With DFT (PBEsol), we obtain for wurtzite AlN ((0001) film at +1% biaxial strain, single domain) (remark: not checked against measurements) an e33 of 1.78 C/m², an e31 of -0.59 C/m², an e15 of -0.28 C/m² and an effective piezoelectric stress coefficient e31,f of a clamped film of -1.17 C/m².

Calculations on inward diffusion of H at the Ru(0001) surface (the most weakly bound atom of an adsorbed layer of 15.7 H atoms/nm² (9 per cell), with the others left on the surface, from its most stable site on the surface to that up to 2.15 Å deep, no tunneling) with BEEF-vdW + harmonic transition-state theory on rescaled rev-vdW-DF2 geometries and vibrations (remark: not checked against measurements) yield a log₁₀ rate constant (s⁻¹) at 200 °C of 3.0, a log₁₀ rate constant (s⁻¹) at 300 °C of 4.8 and a log₁₀ rate constant (s⁻¹) at 400 °C of 6.0.